When Cu4Hg2Si2S4TeSe3 (space group P1) is calculated with DFT (r2SCAN), the ΔE_mix vs. C2 Cu2HgSiS2Se2 and C2 Cu2HgSiS2Te2 is 5.524 meV/atom.